First-principles data

formula	space group	theory	remark	calculated bandgap difference (lowest direct − fundamental, DD-RSH-CAM) [eV]
InAsSe	Pbam, #55	DD-RSH-CAM with spin-orbit coupling	-	0.14
NaGaTe2	I4/mcm, #140	DD-RSH-CAM with spin-orbit coupling	-	0.26
Y2OS2	P21/c	DD-RSH-CAM with spin-orbit coupling	-	0.10
Ba2Bi2O5	P2_1/c, #14	DD-RSH-CAM with spin-orbit coupling	-	0.04
CdI2-type ZrSe2	-	DD-RSH-CAM with spin-orbit coupling	-	0.85
CuSbS3	P2_1/c, #14	DD-RSH-CAM with spin-orbit coupling	-	0.08
Ba3Nd4O9	Cc, #9	DD-RSH-CAM	4f levels left out	0.06
BaZnS2	Pnma, #62	DD-RSH-CAM with spin-orbit coupling	-	0.00
orthorhombic BaSi2	Pnma	DD-RSH-CAM with spin-orbit coupling	-	0.12
ZnScGaO4	R3m, #160	DD-RSH-CAM with spin-orbit coupling	-	0.00
CaIn2P2	P6_3/mmc, #194	DD-RSH-CAM with spin-orbit coupling	-	0.08
MgSnAsP	I2_12_12_1, #24	DD-RSH-CAM with spin-orbit coupling	-	0.00
La3SbS6	P21	DD-RSH-CAM with spin-orbit coupling	-	0.06
LaIn3S6	P2_1/m, #11	DD-RSH-CAM with spin-orbit coupling	-	0.05
LuVO4	Cmcm, #63	DD-RSH-CAM with spin-orbit coupling	-	0.00
AgZn2AlSe4	I-42m	DD-RSH-CAM with spin-orbit coupling	-	0.00
olivine-type Ca2SiS4	-	DD-RSH-CAM	-	0.00
Cd3BeS4	I-42m, #121	DD-RSH-CAM with spin-orbit coupling	-	0.00
Rb2HfW3O12	R-3m, #166	DD-RSH-CAM with spin-orbit coupling	-	0.10
MgZnS2	P-4m2	DD-RSH-CAM with spin-orbit coupling	-	0.00
Ca3InP3	Pnma, #62	DD-RSH-CAM with spin-orbit coupling	-	0.00
LaAgOS	P4/nmm, #129	DD-RSH-CAM with spin-orbit coupling	-	0.00
β-CdP2	P4_32_12, #96	DD-RSH-CAM with spin-orbit coupling	-	0.18
Na2CuTaSe4	P-42m, #111	DD-RSH-CAM with spin-orbit coupling	-	0.07
B8 BaO	-	DD-RSH-CAM with spin-orbit coupling	-	0.00
Ca4Mg3H14	P-62m, #189	DD-RSH-CAM	-	0.03
KBiS2	R-3m	DD-RSH-CAM with spin-orbit coupling	-	0.34
Ga8Te12S3	C2/c, #15	DD-RSH-CAM with spin-orbit coupling	-	0.00
Ag2Al2Te3S	C2	DD-RSH-CAM with spin-orbit coupling	-	0.00
AgZn2InS4	I-42m, #121	DD-RSH-CAM with spin-orbit coupling	-	0.00
K2CdSnO4	Pmn2_1, #31	DD-RSH-CAM with spin-orbit coupling	-	0.05
Ca3PdP2	Pnma, #62	DD-RSH-CAM with spin-orbit coupling	-	0.05